Within PET-MAD-S 1.6 (machine-learned potential), Al3 Cu1 Nb2 Ru4 (Amm2) (ε_biax = +0.8% in the (010) plane) is found to have an energy relative to the unstrained cell of 1.769 meV/atom and a mean in-plane stress, positive in tension of 2.374 GPa.
rocksalt ZrN (ε_biax = +1.2% in the (001) plane) was studied in PET-MAD-S 1.6 (machine-learned potential), where its energy relative to the unstrained cell equals 5.589 meV/atom and its mean in-plane stress, positive in tension equals 5.912 GPa.
HfZrN2 (P-6m2) (+3% biaxial strain in the (11-20) plane) was studied in PET-MAD-S 1.6 (machine-learned potential), where its energy relative to the unstrained cell equals 35.13 meV/atom and its mean in-plane stress, positive in tension equals 15.26 GPa.
ordered Ti0.5Zr0.5S2 (P-3m1) (ε_biax = -2.4% in the (0001) plane) was studied in CHGNet 0.3.0+D3(BJ) (machine-learned potential), where its energy relative to the unstrained cell equals 7.320 meV/atom and its mean in-plane stress, positive in tension equals -2.804 GPa.
Within PET-OMat-S (machine-learned potential), Pb6 S5 Se1 (C2/m) (ε_biax = -3% in the (100) plane) is found to have an energy relative to the unstrained cell of 14.62 meV/atom and a mean in-plane stress, positive in tension of -2.977 GPa.
Within PET-OMat-S (machine-learned potential), an atomically thin sheet of ordered W0.5Mo0.5Se0.5STe0.5 (uniaxial strain ε_xx = +1.6%, x ∥ shortest lattice vector) is found to have an energy relative to the unstrained cell of 2.424 meV/atom and a uniaxial stress, positive in tension of 1.518 N/m.
Within PBEsol, Rb2CsScF6 (I4/m) (+2.4% biaxial strain in the (110) plane, other dimensions held) is found to have an energy relative to the unstrained cell of 4.638 meV/atom and a mean in-plane stress, positive in tension of 1.819 GPa.
AuAg2CuIn12 (Pmm2) (+1.6% biaxial strain in the (100) plane, other dimensions held) was studied in r2SCAN (remark: doubtful), where its energy relative to the unstrained cell equals 3.649 meV/atom.
Within PBE, an atomically thin sheet of Mo1 S2 (both in-plane lattice constants changed by +1.6%) is found to have an energy relative to the unstrained cell of 7.780 meV/atom and a mean in-plane stress, positive in tension of 2.572 N/m.
Within LDA, Ge6 Se1 Te5 (Cm) (ε_biax = -1% in the (001) plane) is found to have an energy relative to the unstrained cell of 1.210 meV/atom and a mean in-plane stress, positive in tension of -0.755 GPa.
Within PET-MAD-S 1.6 (machine-learned potential), Al4 C5 Hf1 Zr1 (R3m) (ε_biax = -2% in the (0001) plane) is found to have an energy relative to the unstrained cell of 14.19 meV/atom and a mean in-plane stress, positive in tension of -9.921 GPa.
Within PBE, As1 Mn2 O6 Sb1 (R3m) ((0001) in-plane biaxial strain of +3%, no out-of-plane cell relaxation) (remark: doubtful) is found to have an energy relative to the unstrained cell of 17.69 meV/atom.
Within PBE, an atomically thin sheet of Pt1 S2 Se2 Sn1 (both in-plane lattice constants changed by +1.5%) is found to have an energy relative to the unstrained cell of 5.147 meV/atom and a mean in-plane stress, positive in tension of 1.333 N/m.
Cd4SeTe3 (P3m1) (+2% biaxial strain in the (0001) plane) was studied in PBE (remark: doubtful), where its energy relative to the unstrained cell equals 5.011 meV/atom.
Ag1 Sb1 Se1 Te1 (P3m1) (ε_biax = +1% in the (0001) plane) was studied in PBE, where its energy relative to the unstrained cell equals 1.212 meV/atom and its mean in-plane stress, positive in tension equals 0.725 GPa.
Within r²SCAN+rVV10, ordered TlGaS0.25Se1.75 (Pm) (ε_biax = +3% in the (001) plane) is found to have an energy relative to the unstrained cell of 11.89 meV/atom and a mean in-plane stress, positive in tension of 2.189 GPa.